Simulation summary

* O-precovered Ru(0001) (0.25 ML, hcp sites, 2×2), N atom (bonded to 2 H, and to 2 Ru of the surface) of intact adsorbed NH2, coverage 0.99 per nm²: r2SCAN on r2SCAN+rVV10 geometries Bader charge of N (ground state) -1.17 e, Bader charge of N (with the core hole, counting its charge) -1.21 e, adsorbate's gain of Bader electrons with the core hole (which overstates the charge transfer) 0.62
* InGaZnO4 quenched into the amorphous state at 3 K ps⁻¹, Ga atom (neighbours O at 1.78, 1.81, 1.86 and 2.00 Å; nearest metal Ga at 2.76 Å; 3.74 Å from the defect) at an O vacancy (charge +2; the missing O was bonded to 2 In, 1 Ga and 1 Zn; nearest metals Zn at 2.0 Å, In at 2.4 Å, Ga at 2.6 Å, In at 2.8 Å and Zn at 3.2 Å): r2SCAN (remark: such values missed their lab check; a learned potential made the glass) quadrupole coupling C_Q of ⁷¹Ga 34.2 MHz, field-gradient asymmetry η 0.74
* Zr at the Σ5 (001) twist grain boundary in fcc Rh, substituting on the most open Rh site, one solute atom per 0.72 nm²: r2SCAN (remark: this method missed its lab check) segregation energy from a substitutional site in bulk Rh (negative if bound) -0.54 eV
* aluminum (Fm-3m), B_i: PBEsol (remark: not checked against measurements) formation energy relative to that of B's most stable site 0.00 eV